Computed values

Task: estimate the DFT (LDA) result for the (110) surface of InAl3 (Pmmm) (4.8 Å film) (remark: doubtful: it includes the strain energy of another functional's geometry).
Answer: surface energy 0.8 J/m²

Q: What does RPBE+D3(BJ) give for a (110)-oriented zinc blende InP surface (8.4 Å thin film) (remark: doubtful: it includes the strain energy of another functional's geometry)?
A: The surface energy is 1.0 J/m².
As measured, it has a surface energy of 0.86 J/m² (single crystal, (110) face, indentation bend fracture).

Task: estimate the optB88-vdW result for a (100)-oriented orthorhombic VTi3CN surface (No. 44) (8.1 Å thin film) (remark: doubtful: it includes the strain energy of another functional's geometry).
Answer: surface energy 2.3 J/m²

Q: What does PET-OMat-S (machine-learned potential) give for a (11-20)-oriented rhombohedral ordered Hg0.8Zn0.2Se0.2Te0.8 surface (No. 160) (4.5 Å thin film)?
A: The surface energy is 0.1 J/m².